{"compound": "Sr8Al4TaNb3O24", "space_group": "Pm-3m", "method": "DFT-HSE06", "net magnetic moment μ [μ_B/atom]": 0.0}
{"compound": "HoNiZnSi2", "space_group": "I-4m2", "method": "DFT-r2SCAN", "ΔEf [eV per atom]": -0.7}
{"compound": "(1 0 1)-oriented Sr2NbO4 surface", "space_group": "I4/mmm", "method": "r2SCAN+rVV10", "surface energy per unit area [J/m^2]": 1.0}
{"compound": "Ba2Ta3Nb12O32", "space_group": "R3", "method": "DFT-r2SCAN", "crystallographic density Dx [g/cm³]": 6.49, "cohesive energy [eV per atom]": 6.93, "density of states at the Fermi level [per eV per atom]": 0.232}
{"compound": "Sr6Ca2MgTe9", "space_group": "P-3m1", "method": "DFT-r2SCAN", "bulk modulus [GPa]": 37}
{"compound": "BaMg2Cd2Te5", "space_group": "P-4m2", "method": "DFT-r2SCAN", "modulus of rigidity (G) [GPa]": 12, "elastic modulus [GPa]": 33}
{"compound": "In3Rh4Sb3Te6", "space_group": "R3", "method": "r2SCAN+rVV10", "ΔEf [eV per atom]": -0.5}
{"compound": "(10-14)-oriented DyGaSn surface", "space_group": "P63/mmc", "method": "DFT-r2SCAN", "surface energy per unit area [J/m^2]": 0.5}